Within DFT (PBEsol), Rh2AgSi (space group P4/mmm) is found to have a formation energy of -0.49 eV/atom. Within DFT-LDA, In substituting for Ag in B11 TiAg (space group P4/nmm) (1 in 16) (remark: doubtful: it includes the strain energy of another functional's geometry) is found to have a substitution energy of -0.26 eV. The (100) facet of CaAg2Zn2 (space group I4/mmm) (thickness t = 8.3 Å) was studied in DFT (PBEsol), where its work function equals 3.78 eV. Neutral H in an interstitial position in W3B (space group Cmcm) (supercell of 24 atoms, under boron-rich conditions) was studied in BLYP (remark: doubtful: it includes the strain energy of another functional's geometry), where its formation energy equals 0.54 eV. A (001)-oriented slab of MgScPt (≈8-Å-thick layer with the outermost Sc substituted by Ti, indices in the ordered crystal's lattice basis) was studied in DFT (PBEsol), where its mean distance to the nearest neighbour equals 2.578 Å, its height between the outermost atoms equals 6.100 Å and its distance from a replaced site to the nearest atom of the rest of the film equals 2.473 Å. Within mTASK, neutral O in an interstitial position in Sc2InHf2N5 (space group C2/m) (periodic cell with 30 atoms) is found to have a density of states within about 0.4 eV of the Fermi level of 0.175 states/eV per atom. Within HSE06 hybrid DFT, an I substitutional on Te in Hf5Te4 (space group I4/m) (substitution level 1/12) is found to have a density of states within about 0.4 eV of the Fermi level of 0.431 states/eV per atom. Within mTASK, Al5PSb4 (space group I-4) (remark: doubtful) is found to have an electron effective mass of 0.33 m_e.